Computed values

| Formula | Theory | Remark | Result |
|---|---|---|---|
| non-crystalline Zn30.9Ga12In3.2O53.8 | r²SCAN+rVV10 | a learned potential made the glass | mean Born charge (Ga) 2.83 e; mean Born charge (In) 3.13 e; mean Born charge (O) -2.02 e; mean Born charge (Zn) 2.09 e |
| non-crystalline Si22.5Zn12.8Sr3.5O61.2 | r²SCAN+rVV10 | a learned potential made the glass | mean Born charge (O) -1.70 e; mean Born charge (Si) 3.14 e; mean Born charge (Sr) 2.47 e; mean Born charge (Zn) 1.98 e |
| non-crystalline Hf35.2Al3.9O30.5N30.5 | r²SCAN+rVV10 | a learned potential made the glass | mean Born charge (Al) 2.96 e; mean Born charge (Hf) 4.85 e; mean Born charge (N) -3.31 e; mean Born charge (O) -2.67 e |
| non-crystalline GeAsSbSe (atomic ratio Ge:As:Sb:Se = 6:6:13:75) | r²SCAN+rVV10 | a learned potential made the glass | mean Born charge (As) 1.72 e; mean Born charge (Ge) 2.55 e; mean Born charge (Sb) 2.83 e; mean Born charge (Se) -0.82 e |
| amorphous Hf62Si38 oxynitride with 41% N | r²SCAN+rVV10 | a learned potential made the glass | mean Born charge (Hf) 4.75 e; mean Born charge (N) -2.80 e; mean Born charge (O) -2.39 e; mean Born charge (Si) 3.43 e |
| non-crystalline Si24.9Al15.3O34.1N25.7 | r²SCAN+rVV10 | a learned potential made the glass | mean Born charge (Al) 2.78 e; mean Born charge (N) -2.24 e; mean Born charge (O) -1.91 e; mean Born charge (Si) 3.21 e |
| amorphous Nb66Ta13Zn8Te13 oxide | r²SCAN+rVV10 | a learned potential made the glass | mean Born charge (Nb) 6.14 e; mean Born charge (O) -2.44 e; mean Born charge (Ta) 6.68 e; mean Born charge (Te) 4.53 e; mean Born charge (Zn) 2.44 e |
| melt-quenched amorphous (SiO2)0.93(Al2O3)0.07 | r²SCAN+rVV10 | a learned potential made the glass; the cells have voids | mean Born charge (Al) 2.62 e; mean Born charge (O) -1.61 e; mean Born charge (Si) 3.18 e |